Simulation summary

With r2SCAN meta-GGA, we obtain for CaIrSn in P4/nmm, No. 129 (pressure: 3 GPa) a (V − V0)/V0 of -3.729 %.